DFT results

According to r²SCAN on r²SCAN+rVV10 geometries, a freestanding (211)-oriented antipolar Pbca ZrO$_2$ thin film with a thickness of 5 cation layers (indexed on a 10.1 × 5.3 × 5.1 Å cell, with 8 H2O taken up on each face per 91 Å² cell) (remark: not checked against measurements) has an energy relative to the bulk monoclinic (P21/c) phase and free H2O at 0 K of -46.7 meV per cation and an energy of the crystal that it was cut from relative to the bulk monoclinic (P21/c) phase of 39.8 meV per cation.

At the LDA on r²SCAN+rVV10 geometries level, a slab model of the orthorhombic Pbcn HfO$_2$ (100) surface (free-standing, 6 cation layers) (indexed on a 4.9 × 5.7 × 5.2 Å cell, at +3% biaxial strain, bare) (remark: not checked against measurements) shows a surface energy (mean of both faces, relative to the equally strained crystal) of 1.83 J/m², an energy relative to the bulk monoclinic (P21/c) phase without strain of 841.9 meV per cation, an energy of the equally strained crystal that it was cut from relative to the bulk monoclinic (P21/c) phase without strain of 242.5 meV per cation and a magnitude of the difference between its faces' vacuum levels of 0.00 eV.

At the LDA level, a 5-layer WSe$_2$ slab with the stacking sequence AbA BcB AbA BcB AbA (sites lettered from the bottom, anions in capitals) (remark: not checked against measurements) shows a valence band maximum relative to the vacuum above of -5.027 eV and a conduction band minimum relative to the vacuum above of -4.045 eV.

At the ωB97M-V//ωB97X-D3(BJ) level, the gas-phase unimolecular decomposition of the WO$_2$(NH$_2$)$_2$ cation to the WO$_2$(NH$_2$) cation and neutral NH$_2$ (remark: not checked against measurements) shows a dissociation energy at 0 K of 3.14 eV.